Simulation summary

orthorhombic CsFeO2 | r²SCAN+U | mean Bader charge (Cs): 0.84 e | mean Bader charge (Fe): 1.77 e | mean Bader charge (O): -1.31 e